Simulation summary

rVV10 run on SnAu2F8 (P-1), 2D sheet, 2 layers finished: valence band maximum below the vacuum level = 9.00 eV
SCAN+rVV10 run on In4Se3S (Pm), 2D sheet, 1 layer (remark: doubtful) finished: valence band maximum below the vacuum level = 6.22 eV
HLE16 run on Ag2Se (Pnma), (010) surface, 4.8 Å film finished: valence band maximum below the vacuum level = 6.95 eV
HSE06 run on InGaAl3As5 (Cm), (010) surface, 6.1 Å film finished: valence band maximum below the vacuum level = 5.66 eV
HSE06 run on MgCd2HgTe4 (R3m), (11-20) surface plane, 6.9 Å film finished: valence band maximum below the vacuum level = 5.70 eV
WC run on LiLuS2 (I41/amd), (101) surface plane, 9.5 Å film finished: valence band maximum below the vacuum level = 5.81 eV
r²SCAN run on BaCoF6 (R-3m), (11-20) surface plane, 3.6 Å film finished: valence band maximum below the vacuum level = 8.38 eV
PBEsol+D3 run on Cd2OSe (Pnma), (100) surface plane, 12.0 Å film finished: valence band maximum below the vacuum level = 5.07 eV
HSE06 run on Na2Cu2ZrS4 (C2/m), (010) surface plane, 3.7 Å film finished: valence band maximum below the vacuum level = 5.75 eV
HSE06 run on FrLuS2 (R-3m), (11-20) surface, 9.9 Å film finished: valence band maximum below the vacuum level = 4.40 eV
r2SCAN+D3(BJ) run on Te2Se (P63mc), 2D sheet, 1 layer (remark: doubtful) finished: valence band maximum below the vacuum level = 5.84 eV
PBEsol run on Cd4S3Te (Cm), (010) surface plane, 6.4 Å film finished: valence band maximum below the vacuum level = 5.83 eV
r²SCAN run on NpI3 (P63/m), (0001) surface, 6.8 Å film (remark: not the ground state) finished: valence band maximum below the vacuum level = 5.78 eV
HSE06 run on SrTlO2Br (P21/m), (001) surface, 16.4 Å film finished: valence band maximum below the vacuum level = 6.12 eV
r2SCAN+SOC run on GaAl4P2As3 (R3m), (11-20) surface, 4.0 Å film finished: valence band maximum below the vacuum level = 5.97 eV
HSE06 run on SrO3 (Aea2), (010) surface, 12.9 Å film finished: valence band maximum below the vacuum level = 5.42 eV
PBEsol run on HgZn2S2Te (Imm2), (100) surface plane, 6.0 Å film finished: valence band maximum below the vacuum level = 5.49 eV
optB88-vdW run on Li5NBr2 (Immm), (010) surface, 6.0 Å film finished: valence band maximum below the vacuum level = 4.57 eV
r²SCAN run on YSc2N3 (Pmmn), (100) surface plane, 6.5 Å film finished: valence band maximum below the vacuum level = 3.21 eV
HSE06+D3 run on Pt3PdS8 (R-3m), 2D sheet, 1 layer finished: valence band maximum below the vacuum level = 6.95 eV
PBEsol run on InGaPSb (P3m1), (11-20) surface, 6.3 Å film finished: valence band maximum below the vacuum level = 4.91 eV
rMS-RPBEl run on Sn3GeSe4 (P2/c), (110) surface plane, 10.5 Å film finished: valence band maximum below the vacuum level = 4.01 eV
r2SCAN+rVV10+SOC run on MgZn4S4Te (R3m), (11-20) surface, 7.9 Å film finished: valence band maximum below the vacuum level = 5.69 eV
r2SCAN+D3(BJ) run on alpha-cristobalite germanium dioxide, (001) surface plane, 7.2 Å film finished: valence band maximum below the vacuum level = 8.32 eV
PBEsol run on LaSbP2 (Cm), (010) surface plane, 7.9 Å film finished: valence band maximum below the vacuum level = 4.37 eV
PBEsol run on YAl3O6, (100) slab, about 10 Å thick (on the ordered crystal's own axes) finished: valence band maximum below the vacuum level = 5.13 eV
r²SCAN run on MgCd3S3Se (Cm), (010) surface plane, 10.3 Å film finished: valence band maximum below the vacuum level = 6.26 eV
vdW-DF2 run on In4GaP5 (I-4m2), (100) surface plane, 4.1 Å film finished: valence band maximum below the vacuum level = 5.60 eV
PBEsol+D3 run on Zn2In2O5 (R3m), (11-20) surface plane, 3.4 Å film finished: valence band maximum below the vacuum level = 5.75 eV
rVV10 run on InSbSe3 (P3m1), sheet, 1 layer (remark: doubtful) finished: valence band maximum below the vacuum level = 5.56 eV
PBEsol run on MgBeSe2 (I-42d), (110) surface plane, 4.0 Å film finished: valence band maximum below the vacuum level = 6.25 eV
LDA run on NbTeI3 (P2/c), 2D sheet, 2 layers finished: valence band maximum below the vacuum level = 5.12 eV